Simulation summary

- Si, indium-carbon pair (In<sub>Si</sub>–C<sub>i</sub>), charge 0, spin 1/2, about Cs symmetry, nucleus: Si with 1 C at 1.80 Å, 3 Si at 2.33 to 2.48 Å and 1 In at 3.02 Å, 1.8 Å from the atom with the most spin: HSE06 (remark: sensitive to the k-mesh) local spin population from Voronoi analysis 0.007 electrons, spin-up minus spin-down s occupation in the atom's PAW sphere -0.004 electrons, p-projected spin magnetization within the atom's PAW sphere -0.012 electrons, d-orbital spin population in the atom's PAW sphere 0.014 electrons